When tetragonal NiZnF4 (I-4, no. 82) is calculated with PBEsol, the formation energy is -1.71 eV/atom.
We ran PBEsol on orthorhombic ScAgIn (Amm2, no. 38) and found that its formation energy is -0.38 eV/atom.
We ran rMS-RPBEl on Sc6In4AlGa (I4/mmm) and found that its formation energy is -0.50 eV/atom.
When monoclinic Mg2Zn3HgO6 (C2, no. 5) is calculated with BEEF-vdW, the formation energy is -1.56 eV/atom.